We ran r2SCAN shifted to the HSE06 gap on LiH2As3O9 [P21/c, No. 14] and found that its refractive index at 589 nm (at 57° from c) is 1.66, its refractive index at 589 nm (along b) is 1.67 and its refractive index at 589 nm (at 27° from a) is 1.68.
We ran r2SCAN+rVV10 on BaSn6Te8 [P-3, No. 147] and found that its states at Fermi level with spin-orbit coupling is 0.50 per eV per atom.
When La2SiCl2 [P-3m1, No. 164] is calculated with r2SCAN+rVV10, the nearest neighbours (La–Cl) is 2.94 Å and the nearest neighbours (La–Si) is 3.08 Å.
When Na3LaMn3O3(AsO4)3 [P63/m, No. 176] is calculated with r2SCAN+U, the electrons per atom (filled shells, La 5d) is 1.1, the band centre from the valence band top (filled shells, La 5d) is -4.19 eV, the electrons per atom (filled shells, La 4f) is 0.2, the band centre from the valence band top (filled shells, La 4f) is -3.14 eV, the electrons per atom (filled shells, Mn 3d) is 4.9 and the band centre from the valence band top (filled shells, Mn 3d) is -3.59 eV.
When Lu6UO12 [R-3] is calculated with r²SCAN, the distance to the next valence band is 0.00 eV.
We ran r2SCAN+rVV10 on BiAs [R3m, No. 160] and found that its absorption of a small sphere in water (400 to 700 nm) is 5.9 μm²/μm³ and its absorption of a small sphere in water (700 to 1350 nm) is 1.9 μm²/μm³.
We ran HSE06 on CaGe2NbO7 [C2, No. 5] and found that its calculated least direct gap is 2.21 eV.
We ran GW (G₀W₀@r2SCAN) on MgTiIrAl [F-43m, No. 216] and found that its calculated least direct gap is 1.54 eV, its quasiparticle weight at valence top is 0.74, its quasiparticle weight at conduction bottom is 0.70, its calculated band gap with spin-orbit coupling is 1.22 eV and its calculated least direct gap with spin-orbit coupling is 1.47 eV.
We ran r2SCAN+rVV10 on Ge2BrF4 [C2, No. 5] and found that its energy of formation is -1.97 eV per atom.
When Er4NiGa12 [Im-3m, No. 229] is calculated with r²SCAN, the electrons per atom (filled shells, Er 5d) is 2.4, the band centre from the Fermi level (filled shells, Er 5d) is -2.97 eV, the electrons per atom (filled shells, Ni 3d) is 8.9, the band centre from the Fermi level (filled shells, Ni 3d) is -2.42 eV, the electrons per atom (filled shells, Ga 4s) is 1.1 and the band centre from the Fermi level (filled shells, Ga 4s) is -6.53 eV.
We ran r²SCAN on CaAg2ZnF8 [P-1, No. 2] and found that its elastic constant (C44) is 18.1 GPa, its elastic constant (C55) is 21.4 GPa, its elastic constant (C66) is 59.8 GPa, its elastic constant (C14) is 5.7 GPa, its elastic constant (C15) is -14.0 GPa and its elastic constant (C16) is -6.5 GPa.
When EuICl [Pnma] is calculated with r2SCAN+rVV10, the energy above hull is 0.0 meV/atom, the cohesive energy is 4.10 eV/atom, the density is 5.90 g/cm³ and the formation energy with spin-orbit coupling is -2.367 eV/atom.